Calculated properties

Crystal, System, Method, Remark, Result
a-TiO2 slab with 4.1 surface OH per nm², "reaction O-H* + Ru(tmm)(CO)3 → O-Ru(CO)3(tmm·H)* (Ru(tmm)(CO)3 = tricarbonyl(trimethylenemethane)ruthenium) at a full inhibitor layer of acetylacetone (enol) (bound by Hacac + OH* → C5H7O2* + H2O; 2.0 per nm²), lateral cell area 1.46 nm², under 10 Pa of gas", transition-state theory on optB88-vdW//r2SCAN+rVV10, "not checked against measurements; from a constrained structure, not a true saddle; one patch of a glass that a learned potential made; the product can fall back, so it assumes a further step that takes 1 s; with estimated vibrations", "log10 of the net rate per site in s⁻¹, ignoring competing reactions (150 °C) -8.9; log10 of the net rate per site in s⁻¹, ignoring competing reactions (250 °C) -9.9; log10 of the net rate per site in s⁻¹, ignoring competing reactions (350 °C) -10.5"
clean Ru(0001) surface, "reaction [CH3O3S]* + Ru(tmm)(CO)3 → [CH3O3S]Ru(tmm)(CO)2* + CO (Ru(tmm)(CO)3 = tricarbonyl(trimethylenemethane)ruthenium) at a full inhibitor layer of methanesulfonic acid (bound by MeSO3H → CH3SO3* + ½ H2; 5.7 per nm²), lateral cell area 1.57 nm², under 10 Pa of gas", transition-state theory on rev-vdW-DF2//r2SCAN+rVV10, "not checked against measurements; a product has no bond to the surface, and might desorb; an unconfirmed saddle; with estimated vibrations", "log10 of the net rate per site in s⁻¹, ignoring competing reactions (150 °C) -16.3; log10 of the net rate per site in s⁻¹, ignoring competing reactions (250 °C) -13.4; log10 of the net rate per site in s⁻¹, ignoring competing reactions (350 °C) -11.4"
clean W(110) surface, "reaction [CH3O3S]* + HfCp(NMe2)3 → NMe2* + [CH3O3S]Hf(C5H5)(NMe2)2* (HfCp(NMe2)3 = (cyclopentadienyl)tris(dimethylamido)hafnium) at a full inhibitor layer of methanesulfonic acid (bound by MeSO3H → CH3SO3* + ½ H2; 6.1 per nm²), lateral cell area 1.48 nm², under 10 Pa of gas", transition-state theory on optB88-vdW//r2SCAN+rVV10, "not checked against measurements; from a constrained structure, not a true saddle; the final products' energy is unknown; with estimated vibrations", "log10 of the net rate per site in s⁻¹, ignoring competing reactions (150 °C) -105.0; log10 of the net rate per site in s⁻¹, ignoring competing reactions (250 °C) -86.3; log10 of the net rate per site in s⁻¹, ignoring competing reactions (350 °C) -73.6"
a-SiO2 slab with 4.1 surface OH per nm², "reaction [C4H12NSi]* + Ru(cymene)(chd) → [C4H12NSi]Ru(cymene)* + chd (Ru(cymene)(chd) = (1,3-cyclohexadiene)(p-cymene)ruthenium) at a full inhibitor layer of bis(dimethylamino)dimethylsilane (bound by SiMe2(NMe2)2 + H* → SiC4H12N* + C2H7N; 2.1 per nm²), less one molecule per cell,, lateral cell area 1.45 nm², under 10 Pa of gas", transition-state theory on optB88-vdW//r2SCAN+rVV10, "not checked against measurements; from a constrained structure, not a true saddle; one patch of a glass that a learned potential made; other bonds change too; the reference layer relaxed to a lower form; the separated products may be too high; the slab has a lower form; the true top may be higher; with estimated vibrations", "log10 of the net rate per site in s⁻¹, ignoring competing reactions (150 °C) -20.0; log10 of the net rate per site in s⁻¹, ignoring competing reactions (250 °C) -16.7; log10 of the net rate per site in s⁻¹, ignoring competing reactions (350 °C) -14.5"
clean Mo(110) surface, "reaction CH3S* + H2 → MeSH + H* at a full inhibitor layer of methanethiol (bound by MeSH → CH3S* + ½ H2; 7.8 per nm²), lateral cell area 1.54 nm², under 10 Pa of gas", transition-state theory on r2SCAN+rVV10, this method missed its lab check on layers' densities and losses; the loss may only thin the layer, "log10 of the net rate per site in s⁻¹, ignoring competing reactions (150 °C) -9.5; log10 of the net rate per site in s⁻¹, ignoring competing reactions (250 °C) -7.2; log10 of the net rate per site in s⁻¹, ignoring competing reactions (350 °C) -5.7; log10 of the net rate per site in s⁻¹, ignoring competing reactions (450 °C) -4.6"
bare TiSi2 (C54) (001), "reaction Hf(OiPr)4 → Hf(OiPr)3* + OiPr* (with further changes of bonds; Hf(OiPr)4 = tetraisopropoxohafnium), lateral cell area 1.57 nm², under 10 Pa of gas", transition-state theory on optB88-vdW//r2SCAN+rVV10, "r2SCAN+rVV10 missed its lab check on sticking probabilities; a higher saddle may lie on the way; a lower path may exist; includes a rearrangement of the surface; other bonds change too; the product can fall back, so it assumes a further step that takes 1 s; the slab has a lower form", "log10 of the net rate per site in s⁻¹, ignoring competing reactions (150 °C) -1.7; log10 of the net rate per site in s⁻¹, ignoring competing reactions (250 °C) -1.2; log10 of the net rate per site in s⁻¹, ignoring competing reactions (350 °C) -0.9; log10 of the net rate per site in s⁻¹, ignoring competing reactions (450 °C) -0.7"
amorphous HfO2 with 6.7 OH per nm², "reaction O-[C3H7Cl2Si]* + HfCp(NMe2)3 → O-Hf(C5H5)(NMe2)2* + [C3H7Cl2Si]NMe2 (HfCp(NMe2)3 = (cyclopentadienyl)tris(dimethylamido)hafnium) at a full inhibitor layer of trichloro(propyl)silane (bound by Si(nPr)Cl3 + H* → SiC3H7Cl2* + HCl; 2.5 per nm²), 1.19 nm² cell, gas at 10 Pa", transition-state theory on rev-vdW-DF2//r2SCAN+rVV10, "not checked against measurements; from a constrained structure, not a true saddle; one patch of a glass that a learned potential made; the final products' energy is unknown; with estimated vibrations", "log10 of the net rate per site in s⁻¹, ignoring competing reactions (150 °C) -43.1; log10 of the net rate per site in s⁻¹, ignoring competing reactions (250 °C) -36.3; log10 of the net rate per site in s⁻¹, ignoring competing reactions (350 °C) -31.6"
amorphous Al2O3 with 7.2 OH per nm², "reaction O-H* + HfCp2Cl2 → O-Hf(C5H5)2Cl* + HCl (HfCp2Cl2 = dichlorobis(cyclopentadienyl)hafnium), 1.11 nm² cell, gas at 10 Pa", transition-state theory on r2SCAN+rVV10, this method missed its lab check on sticking probabilities; no saddle was found; one patch of a glass that a learned potential made; the slab has a lower form; with estimated vibrations, "log10 of the net rate per site in s⁻¹, ignoring competing reactions (150 °C) 4.1; log10 of the net rate per site in s⁻¹, ignoring competing reactions (250 °C) 4.1; log10 of the net rate per site in s⁻¹, ignoring competing reactions (350 °C) 4.0; log10 of the net rate per site in s⁻¹, ignoring competing reactions (450 °C) 4.0"
clean Cu(111) surface, "reaction Ru(tmm)(CO)3 → Ru(tmm)(CO)2* + CO* (Ru(tmm)(CO)3 = tricarbonyl(trimethylenemethane)ruthenium) at a full inhibitor layer of methanethiol (bound by MeSH → CH3S* + ½ H2; 6.1 per nm²), less one molecule per cell,, lateral cell area 1.48 nm², under 10 Pa of gas", transition-state theory on r2SCAN+rVV10, "not checked against measurements; a spectator ligand has slipped on or left its metal; an unconfirmed saddle; the inhibitors move aside, over an unknown barrier; the product can fall back, so it assumes a further step that takes 1 s; the top may be a constrained point on the way into the layer; with estimated vibrations", "log10 of the net rate per site in s⁻¹, ignoring competing reactions (150 °C) -19.7; log10 of the net rate per site in s⁻¹, ignoring competing reactions (250 °C) -18.4; log10 of the net rate per site in s⁻¹, ignoring competing reactions (350 °C) -17.6"
"amorphous Si3N4, surface groups: 4.3 NH2/nm² + 4.3 NH/nm²", "reaction [C5H7O2]* + Hf(MeCp)2Me(OMe) → Me* + [C5H7O2]Hf(MeCp)2(OMe) (Hf(MeCp)2Me(OMe) = methoxo(methyl)bis(methylcyclopentadienyl)hafnium) at a full inhibitor layer of acetylacetone (enol) (bound by Hacac + NH2* → C5H7O2* + NH3; 3.4 per nm²), lateral cell area 1.16 nm², under 10 Pa of gas", transition-state theory on r2SCAN+rVV10, "not checked against measurements; from a constrained structure, not a true saddle; its edge-sharing tetrahedra may be unusually reactive; one patch of a glass that a learned potential made; the final products' energy is unknown; the slab has a lower form; with estimated vibrations", "log10 of the net rate per site in s⁻¹, ignoring competing reactions (150 °C) -67.1; log10 of the net rate per site in s⁻¹, ignoring competing reactions (250 °C) -55.3; log10 of the net rate per site in s⁻¹, ignoring competing reactions (350 °C) -47.2"
pristine TiN(100), "reaction RuO4 → RuO3* + O* at a full inhibitor layer of butylphosphonic acid (bound by BuPO3H2 → PC4H10O3* + ½ H2; 5.6 per nm²), less one molecule per cell,, lateral cell area 1.78 nm², under 10 Pa of gas", transition-state theory on optB88-vdW//r2SCAN+rVV10, "not checked against measurements; a surface atom is drawn up, over an unknown barrier; from a constrained structure, not a true saddle; its electronic state is in doubt; the adsorbed precursor is ionized, so this holds only at about one per cell; with estimated vibrations", "log10 of the net rate per site in s⁻¹, ignoring competing reactions (150 °C) 4.3; log10 of the net rate per site in s⁻¹, ignoring competing reactions (250 °C) 4.3; log10 of the net rate per site in s⁻¹, ignoring competing reactions (350 °C) 4.2"
Si(100) (2×1) reconstructed surface with every dimer atom capped by one H, "reaction Hacac → C5H8O2* (in which the surface's Si-Si bond parts; Hacac = acetylacetone (enol)), lateral cell area 1.18 nm², under 10 Pa of gas", transition-state theory on rev-vdW-DF2//r2SCAN+rVV10, "this method missed its lab check on sticking probabilities; the product can fall back, so it assumes a further step that takes 1 s; with estimated vibrations", "log10 of the net rate per site in s⁻¹, ignoring competing reactions (150 °C) -14.1; log10 of the net rate per site in s⁻¹, ignoring competing reactions (250 °C) -11.5; log10 of the net rate per site in s⁻¹, ignoring competing reactions (350 °C) -10.0; log10 of the net rate per site in s⁻¹, ignoring competing reactions (450 °C) -10.1"